{"formula": "cobalt disilicide", "sg": "Fm-3m", "case": "Cd_Co, rich limits from the elemental reference phases or the onset of spontaneous vacancy formation, neglecting secondary compound phases", "xc": "PBEsol on r2SCAN geometries", "remark": "not checked against measurements", "solution energy of Cd under Co-rich conditions, relative to bulk Cd [eV]": 3.94, "solution energy of Cd under Si-rich conditions, relative to bulk Cd [eV]": 2.20}
{"formula": "SiH4 adsorbed on Si-terminated HfSi(210) (axes b < c < a)", "xc": "detailed balance with unit sticking on optB88-vdW//rev-vdW-DF2", "remark": "the same calculation in rev-vdW-DF2 missed its lab check on binding energies", "log10 k_des(200 °C) in s⁻¹": 4.6, "log10 k_des(300 °C) in s⁻¹": 6.6, "log10 k_des(400 °C) in s⁻¹": 8.0}
{"formula": "alpha-Al2O3", "sg": "R-3c", "case": "Ag on Al's site, charge -1, spin 1/2, about C1 symmetry, nucleus: Al with 6 O at 1.82 to 2.01 Å, 2.83 Å from the atom with the most spin", "xc": "PBEsol on HSE06 geometries", "remark": "the isotropic part lacks core polarization", "²⁷Al Fermi contact coupling A_iso [MHz]": -5.16, "axial part b of the aluminum-27 hyperfine interaction (A∥ = A_iso + 2b) [MHz]": 0.46}
{"formula": "bare (-111) surface of monoclinic ZrO2", "case": "surface O atom (bonded to 2 Zr, and to Ti of the adsorbate; 0.1 Å above the adsorbate-free surface's top heavy atom) beside intact adsorbed Ti(NMe2)4, surface concentration Γ = 0.75 nm⁻²", "xc": "r2SCAN ΔSCF on r2SCAN+rVV10 geometries", "remark": "its lab check passed, but had no case like this", "O 1s core ionization energy (relative to the vacuum level of the surface with no adsorbate, calibrated using one experimental peak) [eV]": 534.49, "O 1s BE shift from the substrate signal [eV]": -0.66, "initial-state contribution to the substrate-referenced oxygen 1s binding-energy shift [eV]": -0.57, "final-state contribution to the O 1s core-level shift relative to the substrate peak [eV]": -0.09}
{"formula": "amorphous oxide with a metal composition of In:Ga:Zn = 10:1:1", "case": "Ga atom (bonded to 4 O; 2.87 Å from the defect) at an O vacancy with one H 2.3 Å away (charge -1; as H on metal; the missing O was bonded to 3 In; the metals nearest to the vacant site are In at 1.5 Å, In at 1.9 Å, In at 2.3 Å, In at 3.1 Å and In at 3.5 Å)", "xc": "HSE06 on r2SCAN geometries", "remark": "such values missed their lab check; a learned potential made the glass; it may ionize in a larger cell; metals trap two of the electrons, and in HSE06 such forms are almost never as stable as charge +1", "C_Q(⁷¹Ga) [MHz]": -10.6}
{"formula": "β-phase ZrF4(100)", "case": "ligand transfer F* + Zn(CH3)2 → CH3* + ZnF(CH3), which hands CH3 to a top Zr atom (originally bonded to 6 F), 1.54 nm² supercell", "xc": "ωB97M-V//r2SCAN+rVV10", "remark": "r2SCAN+rVV10 missed its lab check on barriers; the saddle covers only part of the step; the saddle may be that of another motion", "energy barrier from the adsorbed state [eV]": 0.10, "E_TS − E_separated reactants [eV]": -0.51, "backward barrier from the adsorbed product state [eV]": 0.17, "overall barrier height with desorption, max(E_j − E_i) for state j after state i [eV]": 1.93}
{"formula": "one sulfur atom on free-standing single-layer hexagonal BN containing a single boron vacancy", "xc": "transition-state theory on RPBE-D3(0) on r2SCAN+rVV10 geometries", "remark": "not checked against measurements; only between two bound sites, not for getting free; leaving the opening costs more; rough, by a factor of ten or more; no tunnelling", "decimal logarithm of the 25 °C crossing rate in s⁻¹ over the through-sheet barrier from the as-landed state": -31.5, "decimal logarithm of the 400 °C crossing rate in s⁻¹ over the through-sheet barrier from the as-landed state": -6.8}
{"formula": "amorphous organosilicate dielectric (SiCOH) averaging 0.33 methyl groups per silicon atom (simulated as Si30C10O55H30)", "case": "reaction Si-O + HBr → Si-Br + H-O of one molecule with one Si-O bond, for one representative 1.62 Å Si–O bond, attacked Si coordinated by 4 O, leaving O by 2 Si, Si–O–Si angle 137°", "xc": "r2SCAN on r2SCAN+rVV10 geometries", "remark": "not checked against measurements; the glass is a bond-switching model", "relative energy ΔE of the reactant complex (free gas + empty glass = 0) [eV]": 0.27}
{"formula": "amorphous Al2O3 on amorphous InGa3Zn2O8", "case": "Al atom (bonded to 5 O at 1.80 to 1.90 Å; bonded to the added O; 2.7 Å into the amorphous Al2O3 from the interface) at interstitial O (charge -2; 2.8 Å into the amorphous Al2O3 from the interface) in a stack", "xc": "HSE06 ΔSCF", "remark": "atoms' shifts narrowly missed their lab check; one small model of the interface; includes a wider rearrangement of the stack; the frozen core made Al's shifts 12% off in test molecules", "Al 2p CLS vs. the same atom with the defect absent [eV]": -1.55}
{"formula": "cubic yttria", "case": "(H_i–F_O) defect complex, charge -1, spin 1/2, about C1 symmetry, nucleus: Y with 5 O at 2.20 to 2.34 Å and 1 F at 2.35 Å, with the most spin", "xc": "PBEsol on HSE06 geometries", "Voronoi spin population of the atom [electrons]": 0.191}
{"formula": "OH-terminated amorphous HfO2 (6.7 OH nm⁻²)", "case": "band of the symmetric C-H stretch of CH3 bonded to Si (3 modes per cell) at the reacting site after the step O-H* + SiMe3(NMe2) → O-SiMe3* + HNMe2, 1.2 nm² surface cell", "xc": "DFT-PBEsol", "remark": "one small patch, and a learned potential made the glass; the product may have lower forms", "mean bond distance of the stretching bonds [Å]": 1.105}
{"formula": "reaction Zr(N(CH3)2)4* → Zr(N(CH3)2)3* + N(CH3)2* on Al-terminated D023-ZrAl3(110)", "xc": "rev-vdW-DF2", "Zr-N bond length in the transition state (breaking bond) [Å]": 3.24, "TS imaginary mode frequency with a frozen slab (absolute value) [cm^-1]": 43, "net atomic Bader charges summed over the adsorbate in the transition state [e]": -1.16, "ZPE correction to the forward barrier [eV]": -0.03}
{"formula": "Na2Si2O5 (amorphous)", "case": "one triplet O2 molecule, deepest energy well in a single cell, centered 2.8 Å from the closest atom of the undisturbed matrix, with a closest contact of 2.62 Å between O and Na", "xc": "rev-vdW-DF2 on r2SCAN+rVV10 geometries", "remark": "not checked against measurements; a learned potential made the glass; the search can miss sites where the gas takes an electron or reacts", "binding energy of the dissolved species in the host (free gas as zero, negative if bound) [eV]": -0.13}
{"formula": "palladium silicide", "sg": "P-62m", "case": "Al diffusion via vacancies, occupying the Pd lattice site, associated with a missing Pd atom", "xc": "PBEsol on r2SCAN geometries", "remark": "not checked against measurements", "E_b(solute–vacancy), with E_b > 0 for attraction [eV]": 0.14}
{"formula": "clean (100) facet of the cubic polymorph of TaN (distorted structure)", "case": "surface Ta atom (bonded to 5 N, and to Cl of the adsorbate; 0.6 Å below the adsorbate-free surface's top heavy atom) beside reacted SiCl2 (split into ClSi (on N and Ta) and Cl (on Ta)), surface concentration Γ = 0.65 nm⁻²", "xc": "PBEsol ΔSCF on r2SCAN+rVV10 geometries", "remark": "its lab check passed, but had no case like this; the thin slab distorts; the surface is metastable, as it has a lower form; includes a rearrangement of the slab; the slab is probably too thin, so it may be 0.4 eV off; other products may be lower", "Ta 4f7/2 BE shift from the substrate signal [eV]": 0.22}
{"formula": "an O vacancy with 2 N in place of 2 O beside it near the interface of monoclinic HfO2(001) on amorphous SiO2", "case": "0.2 Å into the monoclinic HfO2 from interface 1", "xc": "HISS", "remark": "one site in one model; involves a charge at which two N have bonded as N2 or its anion; the defect moves or rebonds away from this site; includes a wider rearrangement of the stack; its depth differs with its charge; the same calculation in HSE06 missed its lab check", "+6/+2 transition energy with respect to the valence-band top of monoclinic HfO2 [eV]": 2.86}
{"formula": "InAlP2 (P-4m2) with Zn on 3.12% of the Al sites (3.4×10²⁰ cm⁻³)", "case": "ordered alloy, periodic array of neutral dopants, at the undoped r2SCAN lattice, no spin-orbit coupling", "xc": "TASK on r2SCAN geometries", "remark": "the same calculation in HSE06 missed its lab check", "optical (conductivity) effective mass of holes in the c direction (undoped host, RBA, same carrier density) [m_e]": 0.680, "optical (conductivity) effective mass of holes normal to the c axis (undoped host, RBA, same carrier density) [m_e]": 0.540}
{"formula": "reaction HfH(cyclo[CCHCHCHCH])CpCl* → HfH(cyclo[CCHCHCHCH])(Cp)* + Cl* on Hf/N-terminated HfN(100)", "xc": "optB88-vdW//rev-vdW-DF2", "remark": "the same calculation in rev-vdW-DF2 missed its lab check", "reaction barrier measured from the adsorbed reactant [eV]": 0.25}
{"formula": "wurtzite-phase Al0.67Sc0.33N (0001) layer between two grounded Ti-terminated TiN (111) contacts", "case": "8 cation planes thick, ordered alloy with zigzag chains of the rarer cation, rock-salt TiN strained to fit the film, single domain, with 1/3 O added for each outermost cation at its top interface, at the bottom electrode", "xc": "RPBE on r2SCAN+rVV10 geometries", "remark": "the same calculation in r2SCAN+rVV10 missed its lab check; the electrode is strained by up to 5.6%; an interface reacted; sensitive to spin; carriers spilled into the film in r2SCAN+rVV10, so barriers and fields reflect a pinned band edge, not the interface; includes any change in the interface's bonding", "change in electron Schottky barrier height on polarization reversal (P away from minus toward the electrode) [eV]": -1.10}
{"formula": "trimolybdenum silicide", "sg": "Pm-3n", "case": "S_i, sulfur in its most stable position, adjacent to 1 Si and 4 Mo, with off-site displacement of host Si", "xc": "DFT (r2SCAN)", "shortest S-Si interatomic distance [Å]": 1.98, "shortest S-Mo interatomic distance [Å]": 2.20, "distance from S to the nearest ideal Si lattice site (vacant) [Å]": 1.21}
{"formula": "(101) surface of α-cristobalite SiO2 with 4.9 Q³ silanols per nm²", "case": "reaction O-AlMe(OiPr)* + NH3 → O-AlMe(NH2)* + iPrOH (co-reactant's ligand exchange; following O-H* + AlMe2(OiPr) → O-AlMe(OiPr)* + CH4; the grafted Al is bonded to one O and one OH of the surface), cell area 1.63 nm²", "xc": "r2SCAN+rVV10", "energy of the slab's highest occupied state with respect to vacuum prior to reaction [eV]": -6.75, "position of the initial slab's lowest empty electronic state relative to E_vac [eV]": -1.47, "transition-state shift in the cell's outward dipole with respect to the surface before the reaction step [e Å]": 0.45}
{"formula": "clean Mo(110)", "case": "ordered monolayer of the amine C6H7N (R-NH2 → RNH2*, R = phenyl)", "xc": "rev-vdW-DF2", "remark": "not checked against measurements; a small difference, which magnifies errors", "reaction energy ΔE_r per molecule inserted into the monolayer (from 4.09 to 4.77 molecules/nm², negative if downhill) [eV]": 0.4}
{"formula": "amorphous In-Zn-O with In:Zn = 1:5", "case": "O atom (bonded to 1 In and 3 Zn; 3.88 Å from the defect) (the higher in shift of 2 such) at interstitial H (charge +1; as a hydroxyl; nearest metals Zn at 2.3 Å, Zn at 2.4 Å, Zn at 2.8 Å, Zn at 2.8 Å and Zn at 2.8 Å)", "xc": "DFT (r2SCAN)", "remark": "not checked against measurements; a learned potential made the glass; without the cell's charged background, about 0.2 eV higher per unit of positive charge; with the core hole its sign may differ", "O 1s binding energy shift without final-state effects, relative to the O average in the defect-free film [eV]": 0.27, "initial-state oxygen 1s core-electron binding energy minus that of the same atom without the defect [eV]": -0.16}
{"formula": "clean Cu(111)", "case": "surface Cu atom (bonded to H and 9 Cu; level with the adsorbate-free surface's top heavy atom; one of 3 alike) beside the adsorbed product of the step NMe2* → MeN=CH2* + H* (earlier: NMe2 is adsorbed alone), surface concentration Γ = 1.14 nm⁻²", "xc": "RPBE ΔSCF on r2SCAN+rVV10 geometries", "remark": "its lab check passed, but had no case like this; the product may have lower forms", "E_B(Cu 2p3/2) (E_F = 0, calibrated to one experimental line) [eV]": 932.74, "Cu 2p3/2 BE shift from the substrate signal [eV]": -0.07}
{"formula": "the gas-phase dissociation Pt(OH)(Me-amd) → Pt(Me-amd) + OH", "case": "Me-amd: N,N'-dimethylacetamidinato", "xc": "PBE0-D3(BJ)//ωB97X-D3(BJ)", "remark": "not checked against measurements", "bond cleavage energy at 0 K [eV]": 4.15}
{"formula": "bilayer of WSiGeN4 (N-Ge-N-W-N-Si-N from the bottom) on WSiGeN4 (N-Si-N-W-N-Ge-N from the bottom) in AbBcBbA BaAcAaB stacking", "case": "stacking notation starts at the bottom, capitals mark anions", "xc": "DFT (LDA)", "remark": "not checked against measurements", "vdW gap d_vdW (atomic plane to atomic plane) [Å]": 2.762, "in-plane rigid-layer mode frequency [cm^-1]": 19.3, "layer-breathing phonon frequency with the layers treated as rigid [cm^-1]": 26.2}
{"formula": "Si(100)-(2×1) with one NH2 and one H coadsorbed on each dimer in a non-alternating arrangement along the row", "case": "surface Si atom (bonded to H and 2 Si, and to F of the adsorbate; 1.6 Å below the adsorbate-free surface's top heavy atom) beside reacted XeF2 (split into Xe (with no bond to the surface) and 2 × F (on Si)), surface concentration Γ = 0.85 nm⁻²", "xc": "HSE06 ΔSCF on r2SCAN+rVV10 geometries", "remark": "its lab check passed, but had no case like this; other products may be lower", "Si 2p3/2 core ionization energy (relative to the vacuum level of the surface with no adsorbate, calibrated using one experimental peak) [eV]": 104.79, "Si 2p3/2 BE shift from the substrate signal [eV]": 1.43}
{"formula": "the Mo adatom on Mo/Si-terminated C11b MoSi2(110)", "case": "ideal cut", "xc": "r2SCAN + transition-state theory with r2SCAN vibrations", "remark": "this method missed its lab check on pure metals' adatoms; its lowest form is Mo on Si's site plus Si adatom; uses lower magnetic states in which it wasn't relaxed; this ideal face wouldn't be stable in equilibrium", "log10 of the defect diffusion coefficient in cm²/s at 300 °C perpendicular to [-110]": -17.7}
{"formula": "fluorine diffusion along the Σ=5 (001) twist boundary of face-centred cubic Rh", "xc": "DFT (r2SCAN)", "remark": "this method missed its lab check", "ΔE for moving the solute from its most stable bulk Rh site to the segregation site (negative = downhill) [eV]": -1.37}
{"formula": "(10-10)-oriented LaCl3 surface", "case": "reaction La* + Cl* + Hdmae(g) → La(dmae)* + HCl(g) (dmae = 2-dimethylaminoethoxide) at a top La atom (originally bonded to 8 Cl), 1.96 nm² supercell", "xc": "ωB97M-V//r2SCAN+rVV10", "remark": "not checked against measurements", "energy of reaction for ligand uptake [eV]": -0.36}
{"formula": "exchange reaction MoH2(O)Cl2(g) + AlH3(g) → MoH3(O)Cl(g) + AlH2Cl(g)", "xc": "r2SCAN-D4//ωB97X-D3(BJ)", "remark": "not checked against measurements", "H(products) − H(reactants) at 298 K [kJ mol⁻¹]": -68.8}
{"formula": "wurtzite gallium nitride", "sg": "P6_3mc", "case": "(Be_i–In_Ga) defect complex, charge +2, Cs symmetry, local vibrational mode: the 4th highest of 5, in a phonon gap", "xc": "DFT (r2SCAN)", "normalized kinetic energy distribution (KED) weight in the mode for a neighboring N atom 1.63 Å away from the defect's Be": 0.34, "fractional contribution of the defect's beryllium atom to the kinetic energy of the mode": 0.18, "normalized kinetic energy distribution (KED) weight in the mode for a neighboring N atom 1.67 Å away from the defect's Be": 0.18, "normalized kinetic energy distribution (KED) weight in the mode for a neighboring N atom 1.68 Å away from the defect's Be": 0.12, "fraction of the mode's kinetic energy on a Ga atom 2.24 Å from the defect's Be atom": 0.05, "fraction of the mode's kinetic energy on a Ga atom 2.28 Å from the defect's Be atom": 0.02}